Calculations on NiGaCr4S8 (space group F-43m) (at 600 K) with DFT (r2SCAN) yield a median free path (heat carriers) of 51 nm, a median speed (heat carriers) of 3.3 km/s and a median lifetime (heat carriers) of 12 ps.
With DFT (r2SCAN), we obtain for orthorhombic CrSmS$_{3}$ (space group Pnma) (T = 300 K) a median free path (heat carriers) of 34 nm, a median speed (heat carriers) of 2.8 km/s and a median lifetime (heat carriers) of 11 ps.
With r2SCAN+rVV10, we obtain for orthorhombic GeSbSe (space group Pnna) (T = 300 K) a median free path (heat carriers) of 62 nm, a median speed (heat carriers) of 1.4 km/s and a median lifetime (heat carriers) of 34 ps.
With DFT (r2SCAN), we obtain for monoclinic La$_{2}$O$_{2}$(SO$_{4}$) (lanthanum oxysulphate) (space group C2/c) (T = 600 K) a median free path (heat carriers) of 5.8 nm, a median speed (heat carriers) of 2.5 km/s and a median lifetime (heat carriers) of 2.6 ps.
Calculations on Sr2Cu(PO4)2 (space group C2/m) (at 600 K) with DFT (r2SCAN) yield a median free path (heat carriers) of 6.6 nm, a median speed (heat carriers) of 2.7 km/s and a median lifetime (heat carriers) of 2.0 ps.
With r2SCAN+rVV10, we obtain for rhombohedral GeSe (germanium(II) selenide) (space group R$\bar{3}$m) (T = 600 K) a median free path (heat carriers) of 16 nm, a median speed (heat carriers) of 2.0 km/s and a median lifetime (heat carriers) of 7.8 ps.
Calculations on hexagonal MoBr$_{3}$ (molybdenum(III) bromide) (space group P6$_{3}$/mcm) (T = 300 K) with r2SCAN+U+rVV10 yield a median free path (heat carriers) of 30 nm, a median speed (heat carriers) of 2.7 km/s and a median lifetime (heat carriers) of 11 ps.
With DFT (r2SCAN), we obtain for trigonal Zn$_{2}$Cu$_{2}$Ca$_{3}$As$_{4}$ (space group P$\bar{3}$m1) (T = 300 K) a median free path (heat carriers) of 26 nm, a median speed (heat carriers) of 2.5 km/s and a median lifetime (heat carriers) of 10 ps.
Calculations on hexagonal InLuO$_{3}$ (space group P6$_{3}$cm) (T = 300 K) with DFT (r2SCAN) yield a median free path (heat carriers) of 110 nm, a median speed (heat carriers) of 2.7 km/s and a median lifetime (heat carriers) of 28 ps.
Calculations on tetragonal Nb$_{4}$BaO$_{6}$ (space group P4/mmm) (T = 600 K) with DFT (r2SCAN) yield a median free path (heat carriers) of 8.8 nm, a median speed (heat carriers) of 2.9 km/s and a median lifetime (heat carriers) of 3.5 ps.
Calculations on IrBi₂O₆ (space group No. 7) (300 K) with DFT (r2SCAN) yield a median free path (heat carriers) of 3.4 nm, a median speed (heat carriers) of 1.9 km/s and a median lifetime (heat carriers) of 2.9 ps.
With r2SCAN+U, we obtain for olivine lithium cobalt arsenate (T = 300 K) a median free path (heat carriers) of 13 nm, a median speed (heat carriers) of 2.9 km/s and a median lifetime (heat carriers) of 3.9 ps.